Calculated properties

| Formula | Symmetry | Case | Theory | Remark | Result |
|---|---|---|---|---|---|
| amorphous InGaZnO4 (cooled at 270 K/ps) | - | random O atom, defect-free | LAK with a full core hole on r²SCAN geometries | such values missed their lab check; a learned potential made the glass | site-averaged O K-edge XANES onset energy (7 sites with 1 In, 1 Ga, and 2 Zn nearest neighbors, 0.25 Mb cross-section criterion, 1 eV broadening, energy scale aligned with the measured ZnO peak) 532.20 eV; O K-edge absorption onset averaged over the 5 sites bonded to 1 In and 3 Zn (0.25 Mb threshold, 1 eV broadening, calibrated to the measured ZnO peak) 531.74 eV; 64-site mean of the normalised first moment M1/M0 of the O K-edge XAS (528–548 eV integration window, 1 eV broadening, calibrated against the measured ZnO peak) 538.45 eV; O K-edge absorption centroid (528–548 eV, 1 eV broadening, calibrated to the measured ZnO peak, minimum over 64 sites) 537.90 eV; O K-edge absorption centroid (528–548 eV, 1 eV broadening, calibrated to the measured ZnO peak, maximum over 64 sites) 538.95 eV |
| conversion of surface-bound RhCl(CO)₂ and BH₂ into surface-bound Rh(CO)₂ and BH₂Cl on Rh(100) | - | - | r²SCAN+rVV10//rev-vdW-DF2 | this method puts whole depositions too far uphill | surface reaction energy ΔE, each adsorbate in its own cell 0.92 eV |
| Si₃H₈(a) → SiH₃SiHSiH₃(a) + H(a) on Si-terminated NiSi₂(111) predosed to a coverage of 8.7 Cl atoms/nm² | - | A = 1.15 nm² | harmonic transition-state theory on RPBE//rev-vdW-DF2 | the surface itself rearranges | common logarithm of the rate constant of the back reaction in s⁻¹ per site, at 300 °C and unit coverages 5.9; log10(reaction probability per collision from the gas) at 300 °C, site blocking by the layer ignored -30.3 |
| (0001) slab of GaN in the wurtzite structure between the MoO₂ faces of shorted SrMoO₃(001) electrodes | - | 8 cation planes thick, cubic perovskite SrMoO3 strained to fit the film, abrupt single-domain model, at the interface that the polarization points toward | r²SCAN+rVV10 | not checked against measurements | N_contacts/A for N(film)–Mo(electrode) 1.3 per nm²; minimum N(film)–Mo(electrode) interatomic distance d_min 2.65 angstrom; mean interfacial bond length between film N and electrode Mo 2.65 angstrom |
| sapphire (aluminium oxide) | - | point defect Ru(Al), charge +1, spin 1, about C1 symmetry, nucleus: Ru with 6 O at 1.93 to 1.99 Å, part of the defect and with the most spin | HSE06 hybrid DFT | transition-metal guests' couplings missed their lab check; the orbital term is left out, and may be large | smallest-magnitude principal value of the ¹⁰¹Ru hyperfine tensor 34.8 MHz; principal component of the ruthenium-101 hyperfine interaction with the second-largest magnitude 93.6 MHz; principal ¹⁰¹Ru hyperfine coupling constant (largest in magnitude) 95.3 MHz; core-polarization part of the isotropic ¹⁰¹Ru hyperfine coupling 21.6 MHz |
| [Ge(C₆H₄O₂)₂(OH)₂]²⁻(aq) | - | octahedral, singlet, ligand bound by 4 phenolic O; ligand, in any protonation state: catecholate | ωB97M-V/SMD//B3LYP-D4 with 12 explicit outer waters | - | total IAO charge of the explicit outer hydration shell -0.50 e |
| reaction Si(OH)₃-OH + F⁻ (Si–O cleavage, aq) | - | no extra explicit waters, [etchant] = 1 mol/L, by an associative mechanism | DLPNO-CCSD(T)/CBS//B3LYP-D4 plus ωB97M-V/SMD solvation | this method missed its lab check; with so few waters the separated reactants lie too high, so the etchant seems too reactive | G(reactant complex) − G(separated reactants) at 25 °C -39.8 kJ mol⁻¹; activation free energy from the separated reactants to the first transition state (Si–F bond formation) at 25 °C -24.0 kJ mol⁻¹; ΔG(separated reactants → intermediate adduct) at 25 °C -52.4 kJ mol⁻¹; Gibbs free energy of TS2 (Si–O bond cleavage with H transfer) relative to the separated reactants at 25 °C 9.9 kJ mol⁻¹; product-complex free energy at 25 °C, referenced to the free reactants -47.7 kJ mol⁻¹ |
| bare β-Si3N4(0001) | - | Cl atom (bonded to Si of the surface; one of 2 alike) of reacted Si2Cl6 (split into Cl4Si2 (on N and Si) and 2 × Cl (on Si)), coverage 0.67 per nm² | PBEsol ΔSCF on r²SCAN+rVV10 geometries | not checked against measurements; the surface is metastable, as it has a lower form; other products may be lower | chemical shift ΔEb of the chlorine 2p3/2 binding energy relative to chlorine bonded to silicon in Si₂Cl₆ vapour -1.56 eV |
| (101)-oriented alpha-cristobalite SiO₂ with 4.9 Q3 Si-OH surface sites per nm² | - | band of the C-C stretch of CH3 bonded to C (the 3rd highest in wavenumber of 3 such; 2 modes per cell) at the reacting site after the step O-H* + Mo(NtBu)2(NMe2)2 → O-Mo(NtBu)2(NMe2)* + HNMe2, simulation cell of 1.6 nm² | r²SCAN+rVV10 | the product may have lower forms | mean bond distance of the stretching bonds 1.532 angstrom; Cartesian harmonic force constant k coupling the two atoms along their bond 16.0 eV/Å²; portion of the band attributable to the stated motion 75 % |
| a Ge dangling bond (backed by three O) near the interface of GeO2 on Ge(001) | - | 3.7 Å into the amorphous GeO2 from interface 2, total charge 0, reaction: Ge• + H2O → Ge-OH + H | r²SCAN + transition-state theory with a kT/h prefactor | one path at one site in one model; the released atom ends up bonded, not free; the reactants have a lower arrangement; not checked against measurements | base-10 logarithm of the zero-point-corrected forward rate in s⁻¹ at 125 °C -5.5; base-10 logarithm of the zero-point-corrected forward rate in s⁻¹ at 400 °C 2.3 |
| SiC | F-43m | Mo on Si's site at the C core of the 90° Shockley partial, Burgers vector 1/6⟨112⟩, line along ⟨110⟩, glide plane (111), core structure: glide set, with the double-period reconstruction, one defect per 12.3 Å of line | HSE06 on r²SCAN geometries | the same calculation in r2SCAN missed its lab check in Si | dislocation binding energy for a Fermi level 0.55 eV above the valence band maximum, positive if attractive 1.07 eV; dislocation binding energy for a Fermi level 2.23 eV above the valence band maximum, positive if attractive 1.77 eV |
| gaseous GaCl2(NiPr2) | - | name: dichloro(diisopropylamido)gallium | G0W0@ωB97X-D3(BJ)//ωB97X-D3(BJ) | not checked against measurements | EB of occupied level 26 (numbered from the HOMO, degenerate levels grouped) 27.2 eV; EB of occupied level 27 (numbered from the HOMO, degenerate levels grouped) 28.2 eV |
| scission of the Si-N bond of SiF₃-NHSiH₃ (a Si3N4 model cluster) by OH⁻ in aqueous solution | - | 2 additional explicit water molecules, 1 M etchant, associative pathway, not the lowest path found | ωB97M-V/C-PCM//B3LYP-D4 | this method missed its lab check; ωB97M-V's Si-N barriers are far below those from measured etch rates | ΔG‡ at 25 °C (maximum rise in G from the reactants or any prior minimum) 71.7 kJ mol⁻¹ |
| third intermediate along the aqueous HF₂⁻ etching pathway of silicon nitride, modeled as Si-N bond cleavage in the SiF₃-NHSiH₃ cluster | - | 6 further explicit waters, etchant at 1 mol/L, associative path; at this point: adduct | B3LYP-D4/C-PCM | - | Si-N bond distance (bond to the leaving group) 1.947 angstrom; new-bond length d(Si–O) 1.640 angstrom; angle between the newly formed bond and the leaving-group bond 88 degrees |
| V_O defect in the interface region of a-HfO₂ on a-Al₂O₃ | - | 3.0 Å into the a-HfO₂ layer from interface 1, bonded to 3 Hf, EF at EV(a-HfO₂), reference: O₂ molecules | HSE06 hybrid DFT | one site in one model; not converged with the cell's size; a lower structure may be missing; not checked against measurements | formation energy of the defect with charge q = +2 -1.95 eV |
| tetragonal copper dialuminide | I4/mcm, tetragonal | Ru_Cu-O_i pair, θ phase, supercell of 96 sites, pair separation 3.19 Å, 2 common host neighbours, O coordinated by 4 Al | r2SCAN meta-GGA | not checked against measurements; may not be converged with the k-mesh | binding energy (positive for attraction) 0.008 eV |